Simulation summary

| crystal | space group | theory | result |
|---|---|---|---|
| Ba2F5(010) slab | Ibam | r2SCAN+rVV10 | electron work function 7.87 eV |
| B2KPt6Tl | P6/mmm | r2SCAN+rVV10 | enthalpy of formation -0.19 eV per atom |